Computed values

Ga3In2O9Y (P6_3cm, #185) / r2SCAN / compression modulus: 184 GPa
N8TiZn4Zr3 (P3m1, #156) / r2SCAN / optical dielectric constant calculated with r2SCAN: 8.45